First-principles data

| compound | case | theory | surface formation energy [J m⁻²] |
|---|---|---|---|
| alpha-manganese sulphate | (011) face | r2SCAN+U | 0.50 |